At the r2SCAN+U level, Ca4MnO5 (space group Immm) shows a net magnetic moment μ of 0.0 μB/atom.

According to r2SCAN, Sr3CaB8O16 (space group P1) has a net magnetic moment μ of 0.0 μB/atom.